Calculated properties

Task: estimate the DFT (PBEsol) result for PdPt₃Al₃Ge [#1].
Answer: average distance between Pt and its 7 nearest neighbours 2.615 angstrom